{"compound": "Pb2CaBr6", "space_group": "R-3m", "method": "HSE06", "theoretical smallest valence-to-conduction band gap at the same k-point [eV]": 3.522}
{"compound": "GaZnCo2Pt2Hf2", "space_group": "P-4m2", "system": "+2.25% uniaxial strain along [110], other dimensions held", "method": "PBEsol+DMFT", "largest long-lived d-shell local moment in the paramagnetic state [μ_B]": 0.945, "largest instantaneous d-shell moment m_inst [μ_B]": 1.578, "ratio of the quasiparticle effective mass to the band mass": 2.932}
{"compound": "Lu4Sb2BiAs", "space_group": "R3m", "system": "R3m order with 20% unlike pairs", "method": "PET-OMAD-S (machine-learned potential)", "remark": "doubtful: it relaxed to a cell whose proportions differ from the given one's by over 8%", "energy difference ΔE with respect to the R-3m arrangement having 40% dissimilar-atom pairs [meV/atom]": -1.020}
{"compound": "Pt4Fe3Si", "space_group": "I4/mmm", "system": "on the lattice of Fe3Co4Si", "method": "PBEsol+DMFT", "largest long-lived d-shell local moment in the paramagnetic state [μ_B]": 1.990, "largest instantaneous d-shell moment m_inst [μ_B]": 2.379, "ratio of the quasiparticle effective mass to the band mass": 3.866}
{"compound": "CsBiF4", "space_group": "C2", "method": "r2SCAN", "remark": "doubtful", "electron band mass [m_e]": 1.38}
{"compound": "CdGePAs", "space_group": "P1", "method": "r2SCAN", "hole eff. mass (directional harmonic avg.) [m_e]": 0.112, "ΔE vs. Cc order [meV/atom]": 2.894}
{"compound": "Al13C2", "space_group": "R-3m", "method": "r2SCAN", "enthalpy of formation [eV atom⁻¹]": 0.2}
{"compound": "Al2GaSe3", "space_group": "C2/m", "system": "on the lattice of GaAl2Te3", "method": "HSE06+D3", "theoretical electronic band gap [eV]": 1.9}
{"compound": "Ag3Ti", "space_group": "I4/mmm", "method": "r2SCAN", "vL (polycrystal) [km/s]": 4.314, "polycrystalline transverse sound velocity [km/s]": 2.140, "elastic Debye temperature θD [K]": 278.0}
{"compound": "AlGa4As3Sb2", "space_group": "Imm2", "system": "-0.75% biaxial strain in the (100) plane", "method": "HSE06", "theoretical smallest valence-to-conduction band gap at the same k-point [eV]": 1.022, "total energy per atom referenced to zero strain [meV/atom]": 1.282, "average of the two in-plane principal stresses (tension taken as positive) [GPa]": -1.050}
{"compound": "PdNiPt2S8", "space_group": "P-1", "method": "PBEsol+DMFT", "largest long-lived d-shell local moment in the paramagnetic state [μ_B]": 0.101, "largest instantaneous d-shell moment m_inst [μ_B]": 1.020, "ratio of the quasiparticle effective mass to the band mass": 1.069}
{"compound": "TiP4", "space_group": "Cmmm", "method": "rVV10", "V/N [Å3/atom]": 17}
{"compound": "Mg2Sr3P4", "space_group": "C2/m", "system": "on the lattice of Sr3Mg2As4", "method": "HSE06", "theoretical electronic band gap [eV]": 0.5}
{"compound": "AuAg2Sb4", "space_group": "C2/m", "system": "-0.5% biaxial strain in the (001) plane", "method": "r2SCAN+SOC", "electronic DOS in a window of about ±0.2 eV centered on the Fermi energy [states/eV per atom]": 0.497}
{"compound": "K2LaSbTe3S", "space_group": "Pm", "method": "HSE06", "theoretical electronic band gap [eV]": 1.9}
{"compound": "LaLiTiO4", "space_group": "P4/nmm", "system": "at 9 GPa", "method": "r2SCAN", "cell parameter a [Å]": 3.675, "unit-cell parameter c [Å]": 12.36, "ρ_calc [g/cm³]": 5.129, "mean nearest-neighbor separation [Å]": 1.963, "avg. 1NN shell distance (Li site) [Å]": 1.791, "experiment": "LaLiTiO4 (Ruddlesden-Popper type, P4/nmm) at ambient pressure: a = 3.772, c = 12.083 Å"}